Calculated properties

Compound, Symmetry, Theory, Result
Sc3Pd2Ru, P4/mmm, MACE-MPA-0 (machine-learned potential), C44 46.98 GPa; ν_VRH 0.319; polycrystalline longitudinal elastic wave velocity v_l 4.994 km s⁻¹; aggregate shear-wave velocity V_S 2.575 km s⁻¹; Debye temperature (elastic) 330.3 K
Ga2PdY3, No. 123, PET-OMat-S (machine-learned potential), C44 41.47 GPa; ν_VRH 0.328; polycrystalline longitudinal elastic wave velocity v_l 4.089 km s⁻¹; aggregate shear-wave velocity V_S 2.067 km s⁻¹; Debye temperature (elastic) 244.1 K
RhCoAl2, Fm-3m, DFT-r2SCAN, C44 133.5 GPa; ν_VRH 0.273; polycrystalline longitudinal elastic wave velocity v_l 6.955 km s⁻¹; aggregate shear-wave velocity V_S 3.890 km s⁻¹; Debye temperature (elastic) 558.4 K
ordered BiSI0.75Cl0.25, No. 156, PET-OMat-S+D3(BJ) (machine-learned potential), C44 8.01 GPa; maximum phonon frequency at Γ (simulation cell) 248.0 cm⁻¹; mixing enthalpy with respect to P3m1 BiSCl and P3m1 BiSI 2.934 meV/atom; ν_VRH 0.272